DFT results

Task: estimate the RPBE ΔSCF on r²SCAN+rVV10 geometries result for a surface Co atom (bonded to 9 Co, and to 2 F of the adsorbate; 0.1 Å above the adsorbate-free surface's top heavy atom) beside reacted XeF2 (split into Xe (with no bond to the surface) and 2 × F (on Co)) on clean (0001) surface of cobalt (areal coverage of 1.19 per square nanometer) (remark: its lab check passed, but had no case like this; other products may be lower; about the mean of a spin-split line).
Answer: cobalt 2p3/2 core-electron binding energy shift (ΔCEBE) from the same level in the substrate -0.20 eV

Task: estimate the PBEsol ΔSCF on r²SCAN+rVV10 geometries result for a surface Co atom (bonded to 7 Si, and to Si of the adsorbate; 0.6 Å below the adsorbate-free surface's top heavy atom) beside intact adsorbed Si(OEt)4 on adsorbate-free CoSi2(111) cut to expose an intact Si-Co-Si sandwich layer (areal coverage of 0.91 per square nanometer) (remark: its lab check passed, but had no case like this).
Answer: cobalt 2p3/2 core-electron binding energy shift (ΔCEBE) from the same level in the substrate 0.29 eV